First-principles data

| Crystal | Symmetry | Functional | Remark | Resistivity rise at 300 K [% per K] | Resistivity at 77 K [μΩ cm] | Resistivity of 8nm wire along best of three axes at 300 K [μΩ cm] | Current weighted mean free path at 300 K [nm] | Drude lifetime at 300 K [fs] | Electronic thermal conductivity by Wiedemann Franz at 300 K [W/(m K)] |
|---|---|---|---|---|---|---|---|---|---|
| orthorhombic LaNi2AsN | Cmcm | r2SCAN | - | 0.39 | 4.8 | 48 | 4.3 | 13 | 19 |
| orthorhombic molybdenum boron carbide | Cmcm | r2SCAN | Its bands change steeply within kT of the Fermi level, as in a semimetal, so the values depend strongly on where the functional puts the bands' edges | 0.37 | 7.7 | 49 | 3.9 | 4.9 | 17 |
| Hf2GaN | P63/mmc | r2SCAN | - | 0.38 | 3.6 | 36 | 7.7 | 11 | 33 |
| Ca2SnGe2 | P4/mbm | PBEsol with spin–orbit coupling | - | 0.35 | 6.5 | 46 | 5.9 | 8.4 | 21 |
| orthorhombic CaRh2B2 | Fddd | r2SCAN | - | 0.42 | 4.3 | 63 | 11 | 22 | 19 |
| Y2CuAuAl6 | P4mm | PBEsol with spin–orbit coupling | - | 0.37 | 2.8 | 40 | 14 | 18 | 41 |
| ScZr2 | Cmcm | r2SCAN | - | 0.36 | 8.4 | 71 | 3.9 | 9.7 | 14 |
| Heusler Rh2CuSn | - | PBEsol with spin–orbit coupling | - | 0.36 | 0.88 | 27 | 32 | 39 | 140 |
| tetragonal Sr2PdAu3Al4 | P-4m2 | PBEsol with spin–orbit coupling | - | 0.35 | 5.9 | 36 | 5.3 | 8.4 | 24 |
| Heusler Ni2TiAl | - | r2SCAN | - | 0.35 | 7.6 | 48 | 2.5 | 6.2 | 17 |
| hexagonal SmPdZn | P-62m | r2SCAN | - | 0.34 | 11 | 46 | 3.3 | 6.3 | 13 |
| tetragonal Pd3Cu2Ag | P4/mmm | r2SCAN | - | 0.35 | 0.73 | 17 | 32 | 33 | 190 |